gaseous TaO2, name: tantalum dioxide by ωB97M-V//ωB97X-D3(BJ) → Ta 6s contribution to the orbital occupied by the extra electron at the optimized anion geometry 66 %, Ta 5d contribution to the orbital occupied by the extra electron at the optimized anion geometry 22 %, proportion of the added electron's orbital lying outside the occupied shells of the free atoms at the optimized anion geometry 10 %, √⟨r²⟩ of the excess-electron orbital at the anion's equilibrium structure 1.9 Å
gaseous TaOF2, name: difluorooxotantalum by ωB97M-V//ωB97X-D3(BJ) → Ta 6s contribution to the orbital occupied by the extra electron at the optimized anion geometry 49 %, Ta 5d contribution to the orbital occupied by the extra electron at the optimized anion geometry 48 %, √⟨r²⟩ of the excess-electron orbital at the anion's equilibrium structure 1.8 Å
gaseous TaCl(OMe), name: chloro(methoxo)tantalum by ωB97M-V//ωB97X-D3(BJ) (remark: a ground state's spin is unsure) → Ta 6s contribution to the orbital occupied by the extra electron at the optimized anion geometry 66 %, Ta 5d contribution to the orbital occupied by the extra electron at the optimized anion geometry 27 %, proportion of the added electron's orbital lying outside the occupied shells of the free atoms at the optimized anion geometry 6 %, √⟨r²⟩ of the excess-electron orbital at the anion's equilibrium structure 2.3 Å